DFT results

Compound, Functional, Minimum adsorbate–surface Mo–Si distance [Å], Shortest Mo(adsorbate)–Mo(surface) bond length [Å], Minimum adsorbate–surface N–Si distance [Å], Adsorbate Mo–C bond length [Å], Adsorbate C–H bond length [Å], Adsorbate Mo–N bond length [Å]
Mo(CH3NCH2) adsorbed on the Si-terminated (112) surface of tetragonal MoSi2, rev-vdW-DF2, 2.47, 3.18, 1.84, 2.20, 1.10, 2.20